DFT (PBEsol) run on monoclinic Ag3Zn3Al2 [#12], (010) slab, 11.4 Å thick film finished: surface energy γ = 0.9 J m-2
HSE06 hybrid DFT run on Mg3ScZn8 [P3m1], neutral Zn vacancy (site 1 of 4), 36-atom cell, from the pure elements (remark: doubtful: it includes the strain energy of another functional's geometry) finished: E_f = 0.7 eV
GAM run on cubic Co2FeSi [#225], lithium replacing cobalt, 1 of 16 replaced finished: N(E) within ~0.4 eV of EF = 0.614 states/eV per atom, spin polarisation of the electronic states near the Fermi level = -49.54 %, total magnetization of the cell = 44.2 Bohr magnetons, highest spin moment of any atom = 2.972 Bohr magnetons
r2SCAN meta-GGA run on tetragonal FrLiHgSe2 [#119] finished: direction-averaged hole mass mh (harmonic mean) = 0.443 m_0